Simulation summary

[r²SCAN+rVV10] Ba5LaSe6 (space group C2/m): field gradient Vzz (La) = 0.27 ×10²¹ V/m², field gradient's asymmetry (La) = 0.48, quadrupole coupling size (La) = 1.36 MHz, highest NQR line (La) = 0.284 MHz
[r²SCAN+U] TaMnCa2O6 (space group P21/m, no. 11): distance to the next valence band of its spin = 0.00 eV
[r²SCAN+rVV10] YLa3Se6 (space group P21/c, no. 14): electrons per atom (filled shells, La 5d) = 1.7, electrons per atom (filled shells, La 4f) = 0.2, band centre from the valence band top (filled shells, La 4f) = -1.20 eV, electrons per atom (filled shells, Y 4d) = 1.8, electrons per atom (filled shells, Se 4p) = 4.7, band centre from the valence band top (filled shells, Se 4p) = -1.71 eV
[DFT (r2SCAN)] Ga2Ba (space group Imma, no. 74): states at the Fermi level per eV per atom of its element (Ba 5d) = 0.12, states at the Fermi level per eV per atom of its element (Ga 4s) = 0.029, states at the Fermi level per eV per atom of its element (Ga 4p) = 0.12
[r²SCAN+rVV10] CeTl3Br2Cl6 (space group P2/m, no. 10): volume = 33.4 Å³ per atom
[DFT (r2SCAN)] Sn4PtPd2 (space group R-3m, no. 166): theoretical band gap with spin-orbit coupling = 0.00 eV
[DFT (r2SCAN)] Zn11AgZr (space group C2/m, no. 12): field gradient Vzz (Zr) = -1.05 ×10²¹ V/m², field gradient's asymmetry (Zr) = 0.54, quadrupole coupling size (Zr) = 4.46 MHz, highest NQR line (Zr) = 1.27 MHz, field gradient Vzz (Ag) = 3.87 ×10²¹ V/m², field gradient's asymmetry (Ag) = 0.67
[r²SCAN+rVV10] RuPbTlCl6 (space group P-31c, no. 163): field gradient Vzz (Tl) = -0.21 ×10²¹ V/m², field gradient's asymmetry (Tl) = 0.00, field gradient Vzz (Pb) = 15.4 ×10²¹ V/m², field gradient's asymmetry (Pb) = 0.00, field gradient Vzz (Ru) = 17.5 ×10²¹ V/m², field gradient's asymmetry (Ru) = 0.00
[DFT (r2SCAN)] GaRhLa3 (space group C2/m, no. 12): field gradient Vzz (Rh) = -16.5 ×10²¹ V/m², field gradient's asymmetry (Rh) = 0.08, field gradient Vzz (Ga) = -2.96 ×10²¹ V/m², field gradient's asymmetry (Ga) = 0.24, quadrupole coupling size (Ga) = 12.2 MHz, highest NQR line (Ga) = 6.17 MHz
[DFT (r2SCAN)] CoTa4As (space group I422, no. 97): sizes of spin moments (with spin-orbit coupling, Co) = 0.45 μB
[r²SCAN+rVV10] C4H24Cl7LuN4 (space group Pba2, no. 32): volume = 11.5 Å³ per atom
[DFT (r2SCAN)] Cs3HgZn2F9 (space group P-3m1): volume = 16.2 Å³ per atom
[DFT (r2SCAN)] In3MnHf4 (space group P4/mmm, no. 123): log moment slope with log volume = 1.25, hydrostatic bulk modulus = 103 GPa
[hybrid DFT (HSE06)] FeCoCaF6 (space group P42nm, no. 102): theoretical least direct gap = 4.08 eV
[DFT (r2SCAN)] ZrBi3Ag3S8 (space group R-3m, no. 166): theoretical least direct gap with spin-orbit coupling = 1.06 eV
[DFT (r2SCAN)] ZnAu11Sr (space group C2/m, no. 12): mean Bader basin volume (Sr) = 17.9 Å³, mean Bader basin volume (Au) = 19.8 Å³, mean Bader basin volume (Zn) = 11.5 Å³
[r²SCAN + spin-orbit coupling] AlCsGeO4 (space group Imm2, no. 44): valence spin splitting = 6 meV, conduction spin splitting = 0.00 meV
[DFT (r2SCAN)] Ni5MnSb (space group P4/mmm, no. 123): mean Bader basin volume (Mn) = 10.1 Å³, mean Bader basin volume (Ni) = 12.2 Å³, mean Bader basin volume (Sb) = 20.3 Å³
[r²SCAN+rVV10] Ba2Pd4GeBi3 (space group P-4m2, no. 115): interband ε2 (0.5 eV) = 69, interband ε2 (0.75 eV) = 36, interband ε2 (1 eV) = 25, interband ε2 (1.25 eV) = 21, interband ε2 (1.5 eV) = 14, interband ε2 (2 eV) = 7.4
[r²SCAN+U] σ-Ni2P2O7: log moment slope with log volume = 0.01, hydrostatic bulk modulus = 136 GPa
[DFT (r2SCAN)] Cu9Mg2Eu (space group P63/mmc, no. 194): shear modulus = 45.2 GPa, Young's modulus = 118 GPa, Poisson ratio = 0.31, density = 7.36 g/cm³, hydrostatic bulk modulus = 103 GPa, universal anisotropy index = 0.05
[r²SCAN+U+rVV10] ordered Zr0.5Ti0.5I3 (space group C2/m, no. 12): sizes of spin moments (with spin-orbit coupling, Ti) = 1.48 μB
[DFT (r2SCAN)] IrCu4Zn5 (space group P4/mmm): mean Bader basin volume (Ir) = 17.9 Å³, mean Bader basin volume (Cu) = 12.6 Å³, mean Bader basin volume (Zn) = 11.7 Å³
[r²SCAN+rVV10] Pb3Bi2Po2S4 (space group R-3m): electrons per atom (filled shells, Po 6p) = 4.2, band centre from the valence band top (filled shells, Po 6p) = -2.16 eV, electrons per atom (filled shells, S 3p) = 4.7, band centre from the valence band top (filled shells, S 3p) = -2.66 eV